Calculated properties

Formula & Space group & Method & Formation energy [eV/atom] \\
\hline
tetragonal GeSi2N4 & I-42d, #122 & PET-OMat-S (machine-learned potential) & -0.73 \\
monoclinic NbPt2Se6 & C2/m, #12 & PBE+D3(BJ) & -0.40 \\